Computed values

We ran rSCAN on ordered Mo0.5W0.5SSe0.75Te0.25 in Pm, #6 (1/1 superlattice) (remark: doubtful: it includes the strain energy of another functional's geometry) and found that its formation energy per atom is -0.7 eV atom⁻¹.
When a sheet of MoSSe is calculated with DFT-PBE (remark: doubtful), the ionization energy is 6.0 eV.
We ran DFT-PBE on Co2PdPtNi2 in P3m1, #156 (1/1 superlattice) (remark: doubtful: it includes the strain energy of another functional's geometry) and found that its formation energy per atom is 0.1 eV atom⁻¹.
When TiWV2O8 in P2 (1 + 1 superlattice) is calculated with DFT (r2SCAN), the largest single-site spin moment (m_max) is 1.813 μ_B.
We ran DFT-PBE on lanthanum digermanide (LaGe2) in P6/mmm, #191 (remark: doubtful: it includes the strain energy of another functional's geometry) and found that its formation energy per atom is -0.7 eV atom⁻¹.
We ran PBE+D3(BJ) on an atomically thin sheet of NbSSe (remark: doubtful) and found that its work function φ is 5.8 eV.
We ran PET-OMat-S (machine-learned potential) on In2GaP2Sb in P3m1, #156 and found that its elastic constant C44 is 22.92 GPa.
We ran DFT-PBEsol on In3PSb2 in P3m1, #156 and found that its formation energy per atom is -0.1 eV atom⁻¹.
When Hf2TiCrN4 in P-3m1, #164 (1/1 superlattice) is calculated with DFT-PBE, the atomic volume is 11 Å^3/atom.
When Ni2SnBi in P-3m1, #164 (2/2 superlattice) is calculated with LAK, the density of states N(E) averaged over approximately EF ± 0.4 eV is 0.509 states/eV per atom.
When Cd2Hg2Zn2Se3S3 in Pc, #7 (2/2 superlattice) is calculated with Stillinger-Weber (force field), the atomic volume is 25 Å^3/atom.
Experiment gives Fe3Pt (Pm-3m) an ordered moment of 2.7 μB (Cu3Au type, for Fe, 4.2 K, atomically ordered). We ran WC on L12-ordered Fe3Pt and found that its density of states N(E) averaged over approximately EF ± 0.4 eV is 1.312 states/eV per atom, its spin polarization near the Fermi level is -18.45 % and its largest single-site spin moment (m_max) is 2.545 μ_B.